Computed values

At the rev-vdW-DF2 level, Rh(EtCp)(CO)2 adsorbed on Rh(111) precovered with 10.2 H per nm² (1.57 nm² cell) (remark: this method missed its lab check on clean surfaces; it may split as it lands) shows an adsorption energy difference from the bare surface (positive if weaker) of 0.26 eV.

According to optB88-vdW//rev-vdW-DF2, SiH3 adsorbed on Ru(0001) precovered with hexafluoroacetylacetonate at 1.3 per nm² (1.59 nm² cell, hfac: hexafluoroacetylacetonate) (remark: the same calculation in rev-vdW-DF2 missed its lab check on clean surfaces; the clean surface's cell may differ in width) has an adsorption energy difference from the bare surface (positive if weaker) of -0.04 eV.